Simulation summary

H-decorated As vacancy near the Al2O3 interface on the As-terminated GaAs(001) surface, top interface Al2O3/GaAs(001) with As termination, no. 1, 0.7 Å on the GaAs side by HSE06 (remark: one site in one model; one charge is only metastable; its depth differs with its charge; this method missed its lab check) → transition level above valence band of GaAs (+2/0) -0.25 eV, transition level above valence band of GaAs (+1/0) -1.12 eV